DFT results

Sn (101) [I4_1/amd] deposited on MgB7 (011) [Imma]; r²SCAN+rVV10 with HSE06 band edges (remark: this method failed a lab check: a barrier's change between two metals on one substrate); ΦBn: 1.42 eV; ΦBp: 0.737 eV
Pmmn Cu3Al(021) on P63/mmc SrIn2P2(0001); r²SCAN+rVV10 with HSE06 band edges (remark: this method failed a lab check: a barrier's change between two metals on one substrate); ΦBn: 0.925 eV; ΦBp: 0.0772 eV
Hf3Si2 (100) [P4/mbm] deposited on MgF2 (110) [P4_2/mnm]; r²SCAN+rVV10 with HSE06 band edges (remark: this method failed a lab check: a barrier's change between two metals on one substrate); ΦBn: 1.97 eV; ΦBp: 7.66 eV
Ti5Si3 contact to Ga2AsSb (001); r²SCAN with HSE06 band edges (remark: this method failed a lab check: a barrier's change between two contacts on one III–V crystal; this method failed a lab check: a barrier's change between two nitrides or other such compounds on Si or Ge); ΦBn: 0.278 eV; ΦBp: 0.134 eV
Ir3Si (110) [I4/mcm] deposited on ZrGeTe4 (010) [Cmc2_1]; r²SCAN+rVV10 with HSE06 band edges (remark: this method failed a lab check: a barrier's change between two metals on one substrate); ΦBn: 0.547 eV; ΦBp: 0.0913 eV
W (110) [Im-3m] deposited on BaSnO3 (100) [Pm-3m]; r²SCAN+rVV10 with HSE06 band edges (remark: this method failed a lab check: a barrier's change between two metals on one substrate); ΦBn: -0.516 eV; ΦBp: 3.10 eV
FePt (001) [P4/mmm] deposited on KMgF3 (100) [Pm-3m]; r²SCAN+rVV10 with HSE06 band edges (remark: this method failed a lab check: a barrier's change between two metals on one substrate); ΦBn: 2.92 eV; ΦBp: 6.88 eV
WB2 (0001) [P6_3/mmc] deposited on InGaN2 (100) [Pmc2_1] [wurtzite (11-20)]; r²SCAN+rVV10 with HSE06 band edges (remark: this method failed a lab check: a barrier's change between two metals on one substrate); ΦBn: -0.160 eV; ΦBp: 1.75 eV
Ag (111) [Fm-3m] deposited on Al2O3 (01-12) [R-3c]; r²SCAN+rVV10 with HSE06 band edges (remark: this method failed a lab check: a barrier's change between two metals on one substrate); ΦBn: 3.91 eV; ΦBp: 4.28 eV [observed: Ag on Al2O3: Schottky barrier for electrons = 2.71 eV (film, 77 K, thermally grown AlOx, 2.5 nm, Fowler-Nordheim tunnelling onset)]
Pt (111)/MgO (001) interface; r²SCAN+rVV10 with HSE06 band edges; ΦBn: 4.34 eV
Bi (0001)/Li2SiO3 (100) interface; r²SCAN+rVV10 with HSE06 band edges; ΦBn: 4.07 eV
YSi contact to InAs (110); r²SCAN with HSE06 band edges (remark: this method failed a lab check: a barrier's change between two contacts on one III–V crystal; this method failed a lab check: a barrier's change between two nitrides or other such compounds on Si or Ge); ΦBn: -0.782 eV; ΦBp: 1.03 eV
Ni (001)/ThO2 (111) interface; r²SCAN+rVV10 with HSE06 band edges; ΦBn: 2.56 eV
Im-3m Na(110) on Pm-3m RbCaF3(110); r²SCAN+rVV10 with HSE06 band edges (remark: this method failed a lab check: a barrier's change between two metals on one substrate); ΦBn: 1.52 eV; ΦBp: 7.19 eV
Cu on BeTe(001); r²SCAN with HSE06 band edges (remark: this method failed a lab check: a barrier's change between two contacts on one III–V crystal; this method failed a lab check: a barrier's change between two nitrides or other such compounds on Si or Ge); ΦBn: 1.77 eV; ΦBp: 0.641 eV
Rh (111)/AlF3 (01−12) interface; r²SCAN+rVV10 with HSE06 band edges; ΦBn: 2.25 eV
NbP (001) [I4_1md] deposited on MgSb2O6 (100) [P4_2/mnm]; r²SCAN+rVV10 with HSE06 band edges (remark: this method failed a lab check: a barrier's change between two metals on one substrate); ΦBn: -0.231 eV; ΦBp: 3.50 eV
PtSi (011) [Pnma] deposited on ScAl3N4 (010) [Cm] [wurtzite (11-20)]; r²SCAN+rVV10 with HSE06 band edges (remark: this method failed a lab check: a barrier's change between two metals on one substrate); ΦBn: 2.37 eV; ΦBp: 2.67 eV
CrB (010) [Cmcm] deposited on Te2SO7 (010) [Pmn2_1], lattice match 2; r²SCAN+rVV10 with HSE06 band edges (remark: this method failed a lab check: a barrier's change between two metals on one substrate); ΦBn: 4.18 eV; ΦBp: 0.650 eV
YSi contact to SiGe (100); r²SCAN with HSE06 band edges; ΦBn: 0.555 eV; ΦBp: 0.480 eV
amorphous Tm0.7Si0.3O1.65 on GaN; r²SCAN with hybrid band edges (remark: a learned potential made the glass; this method failed a lab check: barrier for electrons; 4f levels left out); conduction band offset (insulator relative to the semiconductor): 2.27 eV
Au (111) [Fm-3m] deposited on As2Te3 (100) [C2/m]; r²SCAN+rVV10 with HSE06 band edges (remark: this method failed a lab check: a barrier's change between two metals on one substrate); ΦBn: 0.0737 eV; ΦBp: 0.591 eV
Sn contact to InAlAs2 (110); r²SCAN with HSE06 band edges (remark: this method failed a lab check: a barrier's change between two contacts on one III–V crystal; this method failed a lab check: a barrier's change between two nitrides or other such compounds on Si or Ge); ΦBn: 0.560 eV; ΦBp: 0.800 eV
Ir (111)/rutile-type SiO2 (100) interface; r²SCAN+rVV10 with HSE06 band edges; ΦBn: 3.27 eV
Fm-3m Cu(111) on Fm-3m K2O(111); r²SCAN+rVV10 with HSE06 band edges (remark: this method failed a lab check: a barrier's change between two metals on one substrate); ΦBn: 2.57 eV; ΦBp: 0.647 eV
Pb (100) [Fm-3m] deposited on ZnTiO3 (10-14) [R-3]; r²SCAN+rVV10 with HSE06 band edges (remark: this method failed a lab check: a barrier's change between two metals on one substrate); ΦBn: 0.865 eV; ΦBp: 3.90 eV
MoSi2 contact to InAlP2 (110); r²SCAN with HSE06 band edges (remark: this method failed a lab check: a barrier's change between two contacts on one III–V crystal; this method failed a lab check: a barrier's change between two nitrides or other such compounds on Si or Ge); ΦBn: 1.00 eV; ΦBp: 1.23 eV
monolayer MoSi2N4/NiSi2 (110) interface; r²SCAN+rVV10 with HSE06 band edges (remark: this method failed a lab check: a barrier's change between two contacts, against spectra); ΦBn: 0.931 eV; ΦBp: 1.45 eV
Lu3Si5 contact to InAlAs2 (001); r²SCAN with HSE06 band edges (remark: this method failed a lab check: a barrier's change between two contacts on one III–V crystal; this method failed a lab check: a barrier's change between two nitrides or other such compounds on Si or Ge); ΦBn: 0.871 eV; ΦBp: 0.489 eV
Li (100) [Im-3m] deposited on Mg2SiO4 (100) [Pnma]; r²SCAN+rVV10 with HSE06 band edges (remark: this method failed a lab check: a barrier's change between two metals on one substrate); ΦBn: 1.25 eV; ΦBp: 5.53 eV
CoSi (100) [P2_13] deposited on BaTiO3 (100) [Amm2]; r²SCAN+rVV10 with HSE06 band edges (remark: this method failed a lab check: a barrier's change between two metals on one substrate); ΦBn: 0.288 eV; ΦBp: 3.23 eV
PdGe contact to CdSe (0001); r²SCAN with HSE06 band edges (remark: this method failed a lab check: a barrier's change between two contacts on one III–V crystal; this method failed a lab check: a barrier's change between two nitrides or other such compounds on Si or Ge); ΦBn: 0.0183 eV; ΦBp: 1.40 eV